With r2SCAN+rVV10, we obtain for a (10$\bar{1}$3)-oriented surface of trigonal InSiS$_3$ [P$\bar{3}$1m] (S termination above S, a half layer of Si, S, In, S and S, from the bulk band edges) an E$_{vac}$ − E$_{CBM}$ of 4.71 eV.
Calculations on a (112)-oriented surface of triclinic C$_{16}$H$_{12}$MnN$_2$O$_4$ [P$\bar{1}$] (H (out of CH) termination above O (out of OH$_2$), N, a half layer of C, H, 2 H (out of OH$_2$), C (out of CH) and C, from the bulk band edges) with HSE06 hybrid DFT yield an ionization energy of 6.11 eV.
With r2SCAN+rVV10 with HSE06 band edges, we obtain for a hydrogen interstitial defect ($\mathrm{H_{i}}$) in rhombohedral HfS$_2$ (hafnium sulfide) [R$\bar{3}$m] (in the growth regime where the defect forms most readily) (remark: further charges may be stable) a defect formation energy E^f for a mid-gap Fermi level of 0.86 eV.
Calculations on a (0001)-oriented surface of NiAs-type TiAs [P6$_3$/mmc] (a half layer of As termination above Ti) with r2SCAN meta-GGA yield an out-of-plane displacement of outer arsenic atoms (positive away from the slab centre) of -0.04 Å.
Calculations on a random substitutional alloy of LuAg$_2$Au$_2$ [I4/m] with r2SCAN meta-GGA yield a ΔH$_f$ of -0.45 eV atom⁻¹.
With r2SCAN meta-GGA, we obtain for a (001)-oriented surface of orthorhombic LaCoGe$_2$ (lanthanum cobalt germanide) [Cmcm] (LaCoGe$_2$ termination above LaCoGe$_2$) an isotropic part of the surface stress tensor (positive for tension) of 1.7 N/m.
Calculations on a (0001)-oriented surface of HP-LaPtSn (Pt$_2$Sn$_3$ termination above La$_3$Pt and, on the other side, La$_3$Pt termination above Pt$_2$Sn$_3$) with r2SCAN meta-GGA yield a surface energy γ̄ (mean of top and bottom surfaces) of 1.37 J m⁻² and a directionally averaged mean tensile surface stress f of 1.5 N/m.
Calculations on a (001)-oriented surface of monoclinic Ge$_3$SeS$_2$ [P2$_1$/m] (S termination above Ge) with r2SCAN+rVV10 yield an isotropic part of the surface stress tensor (positive for tension) of 0.4 N/m.